Calculated properties

When S$_2$Ta (R-3m) (-2.4% biaxial strain in (0001), no Poisson relaxation) is calculated with DFT-LDA, the lowest optical phonon at the zone centre (negative if imaginary) is 237.8 cm⁻¹.
We ran PET-MAD-S 1.6 (machine-learned potential) on Li2In2S3Se (C2) and found that its lowest optical phonon at the zone centre (negative if imaginary) is 82.43 cm⁻¹.
When In5N3As2 (R-3m) is calculated with GGA-PBEsol, the lowest optical phonon at the zone centre (negative if imaginary) is 47.47 cm⁻¹.
We ran r²SCAN on O$_3$SZn$_4$ (I-42m) (at p = 12 GPa) and found that its lowest optical phonon at the zone centre (negative if imaginary) is 103.8 cm⁻¹, its mean electronic relative permittivity is 4.807 and its long-wavelength refractive index (mean over directions) is 2.192.
We ran GGA-PBEsol on D022 Ni$_3$Ta (-3.6% biaxial strain in (001), no Poisson relaxation) and found that its lowest optical phonon at the zone centre (negative if imaginary) is 176.5 cm⁻¹.
We ran PET-MAD-S 1.6 (machine-learned potential) on NiTa (P4/nmm) ((001)-plane biaxial strain: +0.75%) and found that its lowest optical phonon at the zone centre (negative if imaginary) is 131.9 cm⁻¹.
When MgO2 (Pa-3) is calculated with GAM, the lowest optical phonon at the zone centre (negative if imaginary) is 225.9 cm⁻¹.
We ran HSE12s on AsTi (P-6m2) and found that its lowest optical phonon at the zone centre (negative if imaginary) is 243.6 cm⁻¹.